{"formula": "Pb3ZnSSe3", "sg": "Cm, #8", "case": "using the Pb3CdSSe3 cell parameters", "xc": "MACE-MPA-0 (machine-learned potential)", "bulk elastic modulus [GPa]": 23}
{"formula": "IrAsS", "sg": "Pmn21, #31", "xc": "DFT (PBEsol)", "bulk elastic modulus [GPa]": 180}
{"formula": "Yb2O2Te", "sg": "P-3m1, #164", "case": "under an applied pressure of 3 GPa", "xc": "PET-OMat-S (machine-learned potential)", "bulk elastic modulus [GPa]": 116}
{"formula": "CuInBr4", "sg": "C2/m, #12", "xc": "optB88-vdW", "bulk elastic modulus [GPa]": 22}